With MACE-MPA-0 (machine-learned potential), we obtain for orthorhombic PZT 50/50 (Imm2) a volume per atom of 14.1 Å3/atom.